Calculated properties

Within scalar-relativistic Hartree-Fock, an isolated pair of neutral O and Ir atoms (lowest electronic state found, relative to the separate atoms) (remark: not checked against measurements) is found to have a pair interaction energy at an interatomic distance of 0.5 Å of 916.6 eV, a pair interaction energy at an interatomic distance of 0.6 Å of 496.9 eV and a pair interaction energy at an interatomic distance of 0.7 Å of 273.0 eV.

a single gas-phase pair of neutral Pd and La atoms (lowest-lying state found, measured from the free-atom dissociation limit) was studied in scalar-relativistic PBE0 (remark: not checked against measurements), where its pair interaction energy at an interatomic distance of 0.35 Å equals 9400.1 eV, its pair interaction energy at an interatomic distance of 0.4 Å equals 6535.6 eV, its pair interaction energy at an interatomic distance of 0.45 Å equals 4708.7 eV, its pair interaction energy at an interatomic distance of 0.5 Å equals 3466.1 eV, its pair interaction energy at an interatomic distance of 0.6 Å equals 1929.7 eV and its pair interaction energy at an interatomic distance of 0.7 Å equals 1116.6 eV.